First-principles data

SevenNet-l3i5 (machine-learned potential) run on FeVO3 (R3c, no. 161), +3% biaxial strain in the (0001) plane finished: E_strain = 13.16 meV/atom, avg. in-plane stress (+ = tension) = 6.899 GPa